DFT results

Crystal & Case & Method & Remark & A_iso(¹⁷⁷Hf) [MHz] & ¹⁷⁷Hf dipolar HFC A_dip (A∥ = A_iso + 2A_dip) [MHz] \\
\hline
m-HfO₂ & Taᵢ, charge -2, spin 1/2, about C1 symmetry, nucleus: Hf with 7 O at 2.03 to 2.24 Å, 5.23 Å from the atom with the most spin & PBEsol on HSE06 geometries & hardly checked against measurements for such a metal; this charge is never the stable one; the orbital term is left out, and may be large; the isotropic part lacks core polarization & 24.5 & 1.64 \\